[r2SCAN+rVV10 on r2SCAN geometries] bare C54-TiSi2(001), recoil ejection of Si from the surface, kick along the outward normal to the Si atom, which has 4 Si-Ti and 3 Si-Si bonds to the surface and is outermost, 1.57 nm² cell at 0 K (remark: not checked against measurements): energy required to fully detach neutral Si without re-optimisation of any atomic positions = 5.64 eV
[r2SCAN+rVV10 on r2SCAN geometries] m-HfO2(-111) (bare, then O exchanged for 2 Cl, 0.8/nm²), recoil ejection of HfCl2 from the surface, kick along the outward normal to the entire HfCl2 group with the ligands it shares with neighbours, 5 Hf–O and 3 Cl–Hf surface bonds, Hf 1.77 Å beneath the top atom, cell area 1.31 nm², 0 K (remark: not checked against measurements): ΔE for removal of neutral HfCl2 to infinity (all atoms frozen) = 20.25 eV